Crystal; Symmetry; Theory; Electrons per atom (filled shells, Mo 4d); Band centre from the Fermi level (filled shells, Mo 4d) [eV]; Electrons per atom (filled shells, Ru 4d); Band centre from the Fermi level (filled shells, Ru 4d) [eV]; Electrons per atom (filled shells, N 2p); Band centre from the Fermi level (filled shells, N 2p) [eV]
Mo3Ru2N; P4_132, No. 213; DFT (r2SCAN); 5.0; -3.03; 7.1; -3.13; 4.0; -6.32